First-principles data

formula, symmetry, system, functional, volume [Å³ per atom]
copper cadmium tin oxide Cu2CdSnO4, C2/m, +1% biaxial strain in the (001) plane, PBEsol+U, 13.9
titanium vanadium silicide Ti3VSi4, Pmmm, -, PBEsol, 13.8
NaCl-type strontium telluride, -, -, r²SCAN+D3(BJ), 37.1
ZrS2 (zirconium disulfide), Fm-3m, -, PW91, 20.5